{"formula": "dissociation of [TaO(OH)4(H2O)]⁻ into [TaO(OH)5]²⁻ and H⁺ in water", "xc": "r2SCAN-D4/SMD//B3LYP-D4 with 12 explicit outer waters", "remark": "the same calculation in ωB97M-V/SMD missed its lab check; the method's mean absolute error on like measurements is 2.6 log units", "pK_a at 25 °C": 6.7}
{"formula": "electron-impact fragmentation of As(SH)2 gas into the positive ion As(SH)⁺ and the negative ion SH⁻", "xc": "ωB97M-V//ωB97X-D3(BJ)", "remark": "not checked against measurements", "thermodynamic energy threshold E_thr at 0 K [eV]": 8.39}
{"formula": "the gas-phase dissociative electron attachment e⁻ + BMe → B⁻ + CH3", "xc": "r2SCAN-D4//ωB97X-D3(BJ)", "remark": "not checked against measurements", "thermodynamic energy threshold E_thr at 0 K [eV]": 3.15}
{"formula": "wurtzite-type GaN with lutetium substituted on 16.7% of the cation sites", "case": "(0001) film, +1% biaxial strain, Ga40Lu8N48 SQS cell, homogeneous polarization switching via the h-BN-like structure", "xc": "HSE06 on r2SCAN+rVV10 geometries", "remark": "not checked against measurements", "energy barrier to polarisation reversal, ΔEb [meV per formula unit]": 416.6}
{"formula": "gaseous TaF4(OEt)", "xc": "PBE0-D3(BJ)", "minimum Ta-F distance from the central atom to a ligand [Å]": 1.859, "longest Ta-F bond length, centre to ligand [Å]": 1.881, "distance from the central Ta to the ligand O atom [Å]": 1.832, "partial charge on the central Ta from IAO population analysis [e]": 2.16, "q_Bader(Ta), central atom [e]": 3.19}
{"formula": "vapor-phase elimination of atomic Cl from C2F3Cl to give C2F3", "case": "parent molecule: chlorotrifluoroethylene", "xc": "r2SCAN-D4//ωB97X-D3(BJ)", "remark": "not checked against measurements", "BDE(0 K) [eV]": 4.05}
{"formula": "Eu-doped tetragonal (P42/nmc) Hf0.5Zr0.5O2 with Eu on 6.25% of cation sites and compensating vacancies on 1.56% of O sites", "case": "relaxed lattice parameters and positions (zero stress), one Hf15Zr15Eu2O63 SQS, no configurational averaging", "xc": "DFT-r2SCAN", "remark": "not checked against measurements; the tetragonal cell is distorted, and is tetragonal only on average; 4f levels left out", "computed band-gap energy (counting any defect levels) [eV]": 4.58}
{"formula": "gaseous SiCl3(NMe2)", "case": "name: trichloro(dimethylamino)silane", "xc": "ωB97X-D3(BJ)", "E_ZPE [eV]": 2.433}
{"formula": "KNbO3 in its perovskite form", "case": "(001) layer biaxially strained by -2%, P4mm space group, pseudocubic a axis no longer than b", "xc": "PBEsol on r2SCAN+rVV10 geometries", "remark": "this method missed its lab check", "ε∞,aa": 5.93, "clamped-ion permittivity along the b axis": 5.93, "electronic (ion-clamped) permittivity along c": 4.73}
{"formula": "silicon (100) surface, 2×1 dimer reconstruction, with one hydrogen atom on each dimer atom", "case": "reaction Si-H* + Hf(MeCp)2Me(OMe) → Si-Hf(MeCp)2(OMe)* + CH4 (Hf(MeCp)2Me(OMe) = methoxo(methyl)bis(methylcyclopentadienyl)hafnium), supercell area of 1.18 nm²", "xc": "r2SCAN+rVV10", "H–C separation at the saddle point for the bond that forms [Å]": 1.37, "Hf–Si separation at the saddle point for the bond that forms [Å]": 3.96, "dTS(Si–H) of the bond cleaved in the reaction [Å]": 1.94, "dTS(Hf–C) of the bond cleaved in the reaction [Å]": 2.41, "lower bound on ν_imag of the transition state [cm^-1]": 1068, "zero-point energy of the transition state less that of the separated reactants [eV]": -0.03}
{"formula": "amorphous Al2O3 with 7.2 OH per nm²", "case": "Cl atom (bonded to Al; accepting an H bond from O; one of 2 alike) of intact adsorbed AlMeCl2, coverage 0.90 per nm²", "xc": "r2SCAN ΔSCF on r2SCAN+rVV10 geometries", "remark": "its lab check passed, but had no case like this; one small patch, and a learned potential made the glass; the surface is metastable, as it has a lower form", "Cl 2p3/2 binding energy (referenced to the vacuum level of the adsorbate-free surface, calibrated to one measured line) [eV]": 204.37}
{"formula": "IGZO", "sg": "R3m", "case": "substitutional Y on the Ga site, ordered model, charge q = 0", "xc": "DFT-PBEsol", "smallest eigenvalue of the on-site force-constant matrix of Y [eV/Å²]": 18.1, "intermediate principal value of the onsite force-constant tensor Φii of the yttrium atom [eV/Å²]": 21.4, "on-site force constant of Y along the stiffest direction [eV/Å²]": 21.4}
{"formula": "adlayer of acac on Mo(111)", "case": "1.55 nm² cell, acac: acetylacetonate", "xc": "optB88-vdW//rev-vdW-DF2", "remark": "not checked against measurements; lies above a mixture of thinner and denser layers in rev-vdW-DF2", "coverage-dependent average formation energy per adsorbate, θ = 1.3 nm⁻², relative to CH4, H2O and H2 in the gas phase [eV]": 2.15}
{"formula": "gas-phase dissociative ionization e⁻ + Zn(EtCp)2 → Zn(EtCp)⁺ + EtCp + 2 e⁻", "xc": "PBE0-D3(BJ)//ωB97X-D3(BJ)", "remark": "not checked against measurements", "thermodynamic energy threshold E_thr at 0 K [eV]": 9.82}
{"formula": "interstitial hydrogen in amorphous indium gallium zinc oxide (In:Ga:Zn = 1:3:2)", "case": "realization no. 8 of the 168-atom cell, electron chemical potential at the CBM, atomic reference ½H2", "xc": "DFT-r2SCAN", "remark": "a learned potential made the glass; the activation energy is too high, to judge by measurements", "E_f + Em (lowest formation energy, long-range migration barrier), q = +1 [eV]": 0.32}
{"formula": "Ru(0001) with a 0.25 ML p(2×2) O overlayer in hcp hollow sites", "case": "reaction SiMe3(NMe2) → SiMe3* + NMe2* (dissociative adsorption), surface supercell of 1.01 nm²", "xc": "r2SCAN+rVV10", "ZPE contribution to the surface reaction barrier Ea, referenced to the adsorbed reactant [eV]": -0.04, "zero-point vibrational contribution to the energy of the activated complex, relative to the separated reactants [eV]": -0.05, "zero-point vibrational energy (ZPVE) correction to the adsorption energy of the reactant before it reacts [eV]": -0.01, "zero-point energy correction to the reaction energy from the separated reactants to the product [eV]": -0.02}
{"formula": "organosilicate glass (SiCOH) with one methyl group to three Si (modelled as Si30C10O55H30)", "case": "one HCl molecule", "xc": "transition-state theory on r2SCAN on r2SCAN+rVV10 geometries", "remark": "not checked against measurements; the glass is a bond-switching model; may hold only below about 10^5 Pa; uncertain by an order of magnitude or more; a real film may be far more permeable; in some cells one of the path's saddles is unconfirmed, so the barrier may be too low, or the top is approximate, as no saddle converged, or what the saddle joins is unconfirmed, or a lower path may be missing", "log10 permeability in mol/(m s Pa) at 25 °C (dilute-gas limit, median of 5 cells)": -26.9}
{"formula": "clean β-Si3N4(0001) slab", "case": "surface N atom (bonded to N and 2 Si; 0.1 Å below the adsorbate-free surface's top heavy atom) beside reacted O3 (split into O (on Si) and O2 (on N and Si)), 0.67 nm⁻² coverage", "xc": "r2SCAN ΔSCF on r2SCAN+rVV10 geometries", "remark": "its lab check passed, but had no case like this; the surface is metastable, as it has a lower form; other products may be lower; less sure, as electrons probably drifted into a level that the hole pulls down", "N 1s binding energy (referenced to the vacuum level of the adsorbate-free surface, calibrated to one measured line) [eV]": 404.59, "N 1s chemical shift referenced to the substrate's own N 1s line [eV]": 1.95, "N 1s XPS shift due to final-state effects, measured from the substrate's own peak [eV]": -0.89}
{"formula": "amorphous indium gallium oxide (In:Ga = 1:2 in atomic ratio) with interstitial oxygen", "case": "site of a peroxide dumbbell at defect charge 0, one O lying 1.95 Å from Ga and 2.36 Å from In, its partner 1.91 Å from Ga and 2.17 Å from In", "xc": "DFT-r2SCAN", "remark": "a learned potential made the glass; not checked against measurements, and a related check on crystals missed; a single hole may be bound too weakly; one site in one model; includes a lasting rearrangement of the glass", "charge-state transition level (0/−) under the CBM [eV]": 1.24, "charge-state transition level (−/2−) under the CBM [eV]": 1.14, "charge-state transition level (0/−) referenced to the VBM [eV]": 0.50, "charge-state transition level (−/2−) referenced to the VBM [eV]": 0.60}
{"formula": "transition state of the gas-phase reaction Al(CH3CH(CH3)O)(CH3)2 + SiH3OH → Al(CH3CH(CH3)O)(OSiH3)(CH3) + CH4", "case": "singlet path; second reactant: a molecular model of a lone silanol, in its smallest model; surface modeled: silica", "xc": "ωB97X-D3(BJ)", "magnitude of the imaginary vibrational frequency [cm^-1]": 1136, "d(Al–H) of the additional bond between the reactants [Å]": 1.82, "bond order (Mayer) of the additional Al···H bonding interaction between the reactants": 0.14, "sum of Hirshfeld atomic charges Σq over the fragment from reactant 1 [e]": -0.02}
{"formula": "gaseous MoOBr2", "xc": "ωB97M-V//ωB97X-D3(BJ)", "spin multiplicity M of the ground electronic state": 3}
{"formula": "(benzene)(1,3-cyclohexadiene)ruthenium adsorbed on amorphous SiO2 with 4.1 F per nm²", "case": "not dissociated, surface concentration 0.69E14 cm-2", "xc": "HSE06-D3//r2SCAN+rVV10", "remark": "not checked against measurements; one small patch, and a learned potential made the glass; the surface is metastable, as it has a lower form", "E_ads (negative for stable adsorption) [eV]": -0.79}
{"formula": "gas-phase reaction Al(CH3CH(CH2)CH3)2(hfac) → Al(CH3CH(CH2)CH3)(hfac)(CH3) + CH3CHCH2", "case": "hfac: hexafluoroacetylacetonate", "xc": "r2SCAN-D4//PBE0-D3(BJ)", "remark": "not checked against measurements", "ΔH_rxn at 298 K [kJ/mol]": 77.5}
{"formula": "gaseous CrF", "case": "name: chromium monofluoride", "xc": "binary-encounter-Bethe (BEB) theory on Hartree-Fock orbitals with an ωB97M-V threshold", "remark": "not checked against measurements; Hartree-Fock's electronic state may differ from DFT's", "total electron impact ionisation cross-section at 70 eV [Å²]": 4.44, "total electron impact ionisation cross-section at 100 eV [Å²]": 4.51, "total electron impact ionisation cross-section at 200 eV [Å²]": 3.96, "total electron impact ionisation cross-section at 500 eV [Å²]": 2.59, "total electron impact ionisation cross-section at 1000 eV [Å²]": 1.65}
{"formula": "Cu(111) (clean surface)", "case": "reaction RuO4 → RuO4* (between the inhibitors) at a full inhibitor layer of 1,2,4-triazole (bound by triazole → C2H2N3* + ½ H2; 5.4 per nm²), 1.48 nm² surface unit cell, gas-phase pressure of 10 Pa", "xc": "transition-state theory on r2SCAN+rVV10", "remark": "not checked against measurements; a structure isn't fully relaxed; from a constrained structure, not a true saddle; the inhibitors move aside, over an unknown barrier; the top may be a constrained point on the way into the layer; with estimated vibrations", "log10 of the site-normalized net reaction rate in s⁻¹ at 150 °C, with competing channels neglected": 2.3, "log10 of the site-normalized net reaction rate in s⁻¹ at 250 °C, with competing channels neglected": 2.0, "log10 of the site-normalized net reaction rate in s⁻¹ at 350 °C, with competing channels neglected": 1.8}
{"formula": "amorphous HfO2 with 6.7 OH per nm²", "case": "dichlorobis(cyclopentadienyl)hafnium adsorbed on a full inhibitor layer of butanethiol (bound by BuSH + OH* → C4H9S* + H2O; 3.3 per nm²), less one molecule per cell,, 1.19 nm² cell", "xc": "transition-state theory on optB88-vdW//r2SCAN+rVV10", "remark": "not checked against measurements; one patch of a glass that a learned potential made; with estimated vibrations", "kB T² d ln k_des/dT for molecular desorption at 250 °C [eV]": 0.95, "log10 of the rate coefficient for molecular desorption in s⁻¹ at 150 °C": 6.3, "log10 of the rate coefficient for molecular desorption in s⁻¹ at 250 °C": 8.5, "log10 of the rate coefficient for molecular desorption in s⁻¹ at 350 °C": 9.9}
{"formula": "wurtzite AlN(0001) thin-film capacitor with its top and bottom W(110) electrodes shorted together", "case": "8 cation planes thick, bcc W strained to fit the film, abrupt single-domain model, planes counted from the interface that the polarization points away from", "xc": "r2SCAN+rVV10", "remark": "not checked against measurements", "local density of states at the Fermi energy in cation plane 1 [per eV per cation]": 0.011, "local density of states at the Fermi energy in cation plane 2 [per eV per cation]": 0.00092, "local density of states at the Fermi energy in cation plane 3 [per eV per cation]": 9.7e-05, "local density of states at the Fermi energy in cation plane 4 [per eV per cation]": 1.4e-05, "local density of states at the Fermi energy in cation plane 5 [per eV per cation]": 4.2e-05, "local density of states at the Fermi energy in cation plane 6 [per eV per cation]": 0.00055}
{"formula": "Al2Sc", "sg": "Fd-3m", "case": "0.2 at% Al above stoichiometry", "xc": "r2SCAN + transition-state theory with r2SCAN vibrations", "remark": "this method missed its lab check on diffusion in compounds; a lower path may exist", "Arrhenius activation energy of the Sc net-transport diffusion coefficient (not the tracer one) at 300 °C [eV]": 1.88, "log10 D_Sc (cm²/s) at 100 °C, net transport, not tracer": -29.2, "log10 D_Sc (cm²/s) at 300 °C, net transport, not tracer": -20.3, "log10 D_Sc (cm²/s) at 400 °C, net transport, not tracer": -17.9, "Arrhenius prefactor of the net-transport (non-tracer) diffusivity of Sc [cm²/s]": 0.0002, "ΔV* for Sc diffusion (net transport, not tracer) [atomic volumes]": 1.27}
{"formula": "α-MoSi2", "sg": "I4/mmm", "case": "W on Mo's site", "xc": "RPBE", "remark": "not checked against measurements", "trace of the relaxation volume tensor [Å^3]": 0.3, "biaxial strain coefficient of the formation energy, (001) plane, tensile strain positive [meV/%]": -9, "dE_f/dε (uniaxial stress ∥ [100], tensile ε > 0) [meV/%]": -4}
{"formula": "tetraboron carbide", "sg": "Cm", "case": "Mo interstitial", "xc": "DD-RSH-CAM", "remark": "a lower state may be missing; less sure for a partly filled d or f shell; this method missed its lab check", "charge-state transition level (2+/+) referenced to the VBM [eV]": 1.30, "charge-state transition level (2+/+) under the CBM [eV]": 2.72, "charge-state transition level (+/0) referenced to the VBM [eV]": 1.54, "charge-state transition level (+/0) under the CBM [eV]": 2.48, "charge-state transition level (0/−) referenced to the VBM [eV]": 2.77, "charge-state transition level (0/−) under the CBM [eV]": 1.24}
{"formula": "periodic bulk crystal of ZnO", "sg": "P63mc", "case": "etch reaction ZnO(s) + 2 HCl(g) + pyridine(g) → ZnCl2(py)(g) + H2O(g) (py = pyridine)", "xc": "r2SCAN+rVV10", "energy change of the overall reaction per etched atom [eV]": -1.07}
{"formula": "dissociative ionization of gaseous GaClBr into GaBr + Cl⁺ + 2 e⁻ by electron impact", "xc": "CCSD(T)//ωB97X-D3(BJ)", "remark": "not checked against measurements", "thermodynamic energy threshold E_thr at 0 K [eV]": 14.92}